According to vdW-DF, rock-salt ZrN (Fm-3m) has a density of states within about 0.4 eV of the Fermi level of 0.345 states/eV per atom.
At the LDA level, MgPb3S4 (Pm-3m, no. 221) shows a density of states within about 0.4 eV of the Fermi level of 0.035 states/eV per atom.